Q: What does HSE12s give for the YZnRhGe₂(100) surface in I-4m2, #119 (8.0 Å thick)?
A: The calculated band gap E_g is 0.00 eV.

Task: estimate the r²SCAN result for ZrCuGa in F-43m, #216.
Answer: electronic DOS in a window of about ±0.2 eV centered on the Fermi energy 0.070 states/eV per atom

Task: estimate the PBEsol result for TbZn₃ in Pnma, #62.
Answer: unit-cell edge length a 6.548 angstrom, lattice parameter b 4.337 angstrom, lattice parameter c 9.887 angstrom, crystal density 8.399 g/cm^3, mean nearest-neighbour distance 2.635 angstrom and shortest interatomic distance 2.518 angstrom

Q: What does r²SCAN give for a neutral iridium vacancy defect (Vac_{Ir}) (4-fold site) in SrIr₂In₂ in P4/nmm, #129 (cell size N_atoms = 30)?
A: The electronic DOS in a window of about ±0.4 eV centered on the Fermi energy is 0.436 states/eV per atom.

Task: estimate the r²SCAN result for Ta₂W₃S₉Se in R3m, #160.
Answer: electronic DOS in a window of about ±0.4 eV centered on the Fermi energy 0.268 states/eV per atom

Q: What does WC give for Y₂PdGa in P4/mmm, #123?
A: The electronic DOS in a window of about ±0.2 eV centered on the Fermi energy is 0.574 states/eV per atom and the avg. Fermi velocity v_F is 4.081 10⁵ m/s.

Q: What does Stillinger-Weber (force field) give for HgZn2S2Se in R3m?
A: The compression modulus is 77 GPa.

Q: What does HISS give for lead at the magnesium position (Pb_{Mg}) in Sr₂Mg₂SiGe in P4mm, #99 (1-in-8 replacement)?
A: The electronic DOS in a window of about ±0.4 eV centered on the Fermi energy is 0.186 states/eV per atom.

Task: estimate the r²SCAN result for the Zr₂PtSi₂Ge(100) surface in Pmn2₁, #31 (4.0 Å thick).
Answer: mean nearest-neighbour distance 2.550 angstrom, film thickness t from the outermost nuclear positions 2.563 angstrom and shortest interatomic distance 2.401 angstrom

Q: What does TASK give for a neutral carbon vacancy defect (Vac_{C}) in manganese carbonate in P2/c, #13 (cell size N_atoms = 40) (remark: not the ground state)?
A: The total magnetic moment per cell is 36 μB and the maximum local spin moment is 4.671 μB.

Task: estimate the SG4 result for a thin film exposing the (010) face of Au₂Zn₂Al (around 14 Å in thickness, indices relative to the ordered structure's axes, outermost Au exchanged for Pd) (remark: doubtful: the cells may differ in a second way, such as a distortion that only some of them made, so their differences needn't come from the stated change).
Answer: electronic DOS in a window of about ±0.2 eV centered on the Fermi energy 0.312 states/eV per atom

Task: estimate the HSE06 result for the Cd₄ZnSTe₄(11-20) surface in R3m, #160 (4.4 Å thick).
Answer: CBM depth below vacuum 3.15 eV

Q: What does HSE06 give for cadmium at the mercury position (Cd_{Hg}) in silver tetraiodomercurate in P-42m, #111 (x_Cd = 16.7%)?
A: The unit-cell edge length a is 6.592 angstrom, the lattice parameter c is 6.381 angstrom, the average distance from the dopant site to its 4 nearest neighbors is 2.822 angstrom and the relative change in volume per atom is 0.046 %.

Task: estimate the PBEsol result for a neutral native gold interstitial (Auᵢ) in Ti₄AuSiN₂ in P-6m2, #187 (cell size N_atoms = 32).
Answer: electronic DOS in a window of about ±0.4 eV centered on the Fermi energy 0.528 states/eV per atom

Task: estimate the MS0 result for CsRb₂TaS₂Se₂ in Fmm2, #42.
Answer: directional harmonic mean hole mass ⟨1/m_h*⟩⁻¹ 1.715 m0 and E_mix (ref. Rb₃TaS₂Se₂ and Cs₃TaS₂Se₂, both Fmm2) -6.861 meV per atom

Q: What does SOGGA give for CaZrP₂ in R3m, #160 (remark: doubtful: it includes the strain energy of another functional's geometry)?
A: The ΔE_f is -1.17 eV atom⁻¹.